DFT results

crystal  space group  system  measured  functional  remark  valence band maximum below the vacuum level [eV]
PbF2  Fm-3m  (111) surface, 3.5 Å film  -  HSE06@PBE  -  8.1
Na2Te  Fm-3m  (111) surface, 8.4 Å film  -  DFT (PBEsol)  -  4.2
ordered Sc₀.₅In₀.₅N  -  (110) slab, ~9 Å thick ({100} of the parent cubic lattice)  -  HSEsol  -  4.3
ordered AsSbSe₀.₅Te₂S₀.₅  -  two-dimensional (2D) nanosheet  -  PBEsol+D3(BJ)  doubtful  5.3
SnSiO4  I41/amd  (110) surface, 9.3 Å film  -  revPBE+D3(BJ)  -  7.9
Ga2AlAs3  Imm2  (100) surface, 6.1 Å film  -  HSE06@PBE  -  5.5
PbFCl-type SrFCl(100) surface  -  film 6.2 angstroms in thickness  -  DFT (PBE)  -  7.0
diamond-cubic Ge  Fd-3m  (111) surface, 9.8 Å film, hydrogen-capped  -  DFT (LDA)  -  4.0
YNbO4  Imm2  (010) surface, 13.2 Å film  -  DFT (r2SCAN)  -  6.9
ZnSiCS  -  (11-20) slab, about 8 Å thick, orientation given in the ordered crystal's axes, with oxygen in place of the outermost sulfur  -  DFT (PBEsol)  -  4.6
SnO  Pmn21  sheet, 1 layer  SnO (P4/nmm): ionisation energy = 4.65 eV (film, p-type, measured in air, photoelectron spectroscopy in air)  r2SCAN+rVV10  -  5.7
ordered Al₀.₅Ga₀.₅N  -  two-dimensional (2D) nanosheet  -  vdW-DF-cx  -  5.4